Computed values

When an H atom (of a hydroxyl; nearest O at 0.971 and 2.07 Å; its O has Ga at 1.88 Å (which has 5 O), In at 2.21 Å (6 O)) at interstitial H (charge +1; as a hydroxyl; nearest metals Ga at 2.4 Å, In at 2.4 Å, Zn at 2.5 Å, Ga at 2.6 Å and Ga at 2.9 Å) in amorphous In-Ga-Zn oxide (In:Ga:Zn = 2:3:1) is calculated with LAK on r2SCAN geometries (remark: such values missed their lab check, which had only other elements; a learned potential made the glass), the ²H quadrupole coupling C_Q (eQV_zz/h) is 0.276 MHz and the electric-field-gradient (EFG) asymmetry η is 0.07.

We ran transition-state theory on ωB97M-V//r2SCAN+rVV10 on the reaction Mo(CO)6 → Mo(CO)5* + CO on β-Si₃N₄(0001) surface with 6.0 Cl atoms and 6.0 NH groups per nm² (at a gas pressure of 10 Pa, in a 1.50 nm² simulation cell) (remark: r2SCAN+rVV10 missed its lab check on sticking probabilities) and found that its log10 of the site-normalised net rate (s⁻¹) at 150 °C, parallel reactions not considered is -12.2, its log10 of the site-normalised net rate (s⁻¹) at 250 °C, parallel reactions not considered is -9.8, its log10 of the site-normalised net rate (s⁻¹) at 350 °C, parallel reactions not considered is -8.0 and its log10 of the site-normalised net rate (s⁻¹) at 450 °C, parallel reactions not considered is -6.8.

We ran LAK + Landauer transport on the Σ3(55-4)/(-1-18)[1-10] asymmetric tilt GB in bcc W (remark: the same calculation in r2SCAN missed its lab check) and found that its ASR (area-specific resistance) is 1.54 fΩ m², its mean electron reflection probability for incidence from the (55-4) grain is 52.5 %, its mean electron reflection probability for incidence from the (-1-18) grain is 55.0 % and its areal Landauer conductance is 0.3494 ×10¹⁵ S/m².

We ran RPBE + Boltzmann transport with electron-phonon scattering on Li2IrIn (F-43m) (remark: the same calculation in r2SCAN missed its lab check) and found that its phonon-limited electrical resistivity at 295 K is 8.60 μΩ·cm and its electron mean free path at 295 K, ρλ/ρph is 14.0 nm.

We ran r²SCAN on orthorhombic PtNbGe (Pnma, #62) (r²SCAN geometry, b < a < c setting) and found that its G/A (ballistic) across (111) is 0.357 ×10¹⁵ S/m².

We ran DFT-LDA on polar orthorhombic (Pca21) HfO₂ ((101) film, +2% biaxial strain, homogeneous switching via Pbcm with O crossing the cation planes) (remark: the same calculation in r2SCAN+rVV10 missed its lab check; real films switch at far lower fields) and found that its theoretical intrinsic coercivity from the steepest slope of the polarization-reversal path, forward is 20.3 MV/cm and its ideal coercive field from the steepest point of the switching energy profile, backward is 20.2 MV/cm.

We ran PBEsol + non-self-consistent spin-orbit coupling on rescaled r2SCAN geometries on a freestanding 3.08 nm (10-10) film of hexagonal molybdenum phosphide (P-6m2, #187) (22-atomic-layer slab, asymmetrically terminated, topmost layer P) and found that its density of states at the Fermi level is 0.466 states/(eV atom).

We ran HSE06+rVV10 on r2SCAN+rVV10 geometries on one Pd atom on a free-standing 1H-MoS₂ sheet with an isolated Mo vacancy (remark: the same calculation in r2SCAN+rVV10 missed its lab check) and found that its E_bind at the most favourable binding site, free-atom reference, positive when bound is 6.71 eV, its transition-state energy for penetration relative to the free atom is -6.02 eV, its relative energy of the deepest site (zero: adatom on pristine sheet) is -4.55 eV and its transition-state energy for passing through the sheet, relative to an adatom on the pristine sheet is -3.86 eV.